| compound | symmetry | case | functional | remark | result |
|---|---|---|---|---|---|
| monoclinic HfO2 | - | calcium on the hafnium site adjacent to fluorine on the oxygen site, charge 0, spin 1/2, on the O site with 3 Hf at a mean 2.08 Å, about C1 symmetry, nucleus: F with 2 Hf at 2.09 to 2.22 Å and 1 Ca at 2.23 Å, part of the defect, 2.94 Å from the atom with the most spin | PBEsol on HSE06 geometries | this charge is never the stable one; in a test radical the isotropic part was over 25% off the all-electron value | isotropic part of the fluorine-19 hyperfine coupling -0.62 MHz; ¹⁹F axial hyperfine parameter (A∥ − a_iso)/2 3.47 MHz |
| hafnon (HfSiO4) | - | aluminum on the silicon site adjacent to fluorine on the oxygen site, charge +1, spin 1/2, about C1 symmetry, nucleus: F with 1 Al at 1.73 Å and 2 Hf at 2.19 to 2.48 Å, part of the defect, 2.78 Å from the atom with the most spin | r2SCAN on HSE06 geometries | in a test radical the isotropic part was over 25% off the all-electron value | isotropic part of the fluorine-19 hyperfine coupling -3.88 MHz; ¹⁹F axial hyperfine parameter (A∥ − a_iso)/2 6.93 MHz |
| alpha-Al2O3 | R-3c | F on O's site next to Ge on Al's site, charge +1, spin 1/2, about C1 symmetry, nucleus: F with 3 Al at 1.82 to 2.12 Å, part of the defect, 2.3 Å from the atom with the most spin | DD-PBE0 on HSE06 geometries | this charge is never the stable one | isotropic part of the fluorine-19 hyperfine coupling 904 MHz; ¹⁹F axial hyperfine parameter (A∥ − a_iso)/2 109 MHz; integrated spin magnetization in the atom's Voronoi volume 0.095 electrons |